r2SCAN+rVV10 run on interstitial oxygen close to the interface of a-SiO₂ on 1L MoS₂, 0.2 Å into the monolayer MoS2 from interface 1, bonded to 1 S at charge 0, bonded to 1 S at charge -2 (remark: one site in one model; one charge is only metastable; a charge may be bound only by the small cell; the same calculation in HSE06 missed its lab check) finished: CTL (0/-1) referenced to the VBM of single-layer MoS₂ = 1.93 eV